We ran DFT-PBEsol on the neutral Pt vacancy (site 3 of 4) in Pt-Cu-Al compound Pt<sub>4</sub>Cu<sub>2</sub>Al<sub>9</sub> [P3m1] (45-atom supercell) and found that its mean density of states in a window of roughly ±0.4 eV centred on E<sub>F</sub> is 0.222 states/eV per atom.
We ran DFT-r2SCAN on Co4Ni3Ag [P2/m] and found that its mean density of states in a window of roughly ±0.4 eV centred on E<sub>F</sub> is 0.896 states/eV per atom, its spin polarisation near the Fermi level is -69.92 % and its largest local magnetic moment (spin contribution) is 2.034 μ_B.
We ran DFT-PBEsol on a P-on-C substitution (site 3 of 8) in ordered Ta<sub>0.5</sub>Nb<sub>0.5</sub>C [R3m] (dopant: P, 12.5%) and found that its mean density of states in a window of roughly ±0.4 eV centred on E<sub>F</sub> is 0.365 states/eV per atom.
We ran DFT (LDA) on Al [P31m] (remark: doubtful) and found that its mean density of states in a window of roughly ±0.4 eV centred on E<sub>F</sub> is 0.457 states/eV per atom.
We ran r²SCAN+rVV10 on a Cr-on-Ga substitution in GaNTi<sub>2</sub> MAX phase (1 out of 8) and found that its mean density of states in a window of roughly ±0.4 eV centred on E<sub>F</sub> is 0.422 states/eV per atom, its spin polarisation near the Fermi level is -3.36 %, its net spin magnetization integrated over the cell is 3.144 μ_B and its largest local magnetic moment (spin contribution) is 3.541 μ_B.
We ran DFT-HSE06 on an Al-on-Zn substitution in Ba-Sr-Zn compound BaSr<sub>4</sub>Zn [P4/mmm] (1 out of 4) and found that its mean density of states in a window of roughly ±0.4 eV centred on E<sub>F</sub> is 1.003 states/eV per atom.
We ran DFT-PBEsol on a neutral Nb vacancy (14-fold site) in Ta2Nb2W7Mo [P3m1] (36-atom cell) and found that its mean density of states in a window of roughly ±0.4 eV centred on E<sub>F</sub> is 0.564 states/eV per atom.
We ran OFR2 on a neutral Sn-on-Te antisite in HfSnS2Te2 [P-3m1] (24-atom cell) and found that its mean density of states in a window of roughly ±0.4 eV centred on E<sub>F</sub> is 0.468 states/eV per atom.
We ran GFN1-xTB (tight binding) on the niobium selenide Nb<sub>5</sub>Se<sub>2</sub> [I4/mmm] (remark: doubtful: it relaxed to a cell whose proportions differ from the given one's by over 8%) and found that its mean density of states in a window of roughly ±0.4 eV centred on E<sub>F</sub> is 1.745 states/eV per atom.
When NbRuCu [I4mm] is calculated with DFT-r2SCAN, the mean density of states in a window of roughly ±0.4 eV centred on E<sub>F</sub> is 0.625 states/eV per atom.
When the neutral Ba vacancy in Ba-Cu-Ga-Al compound Ba<sub>2</sub>CuGa<sub>3</sub>Al<sub>4</sub> [P-4m2] (30-atom supercell) is calculated with DFT-PBEsol, the mean density of states in a window of roughly ±0.4 eV centred on E<sub>F</sub> is 0.394 states/eV per atom.
When Zn3Al2Sn3N8 [Pm] is calculated with DFT-PBEsol, the mean density of states in a window of roughly ±0.4 eV centred on E<sub>F</sub> is 0.119 states/eV per atom.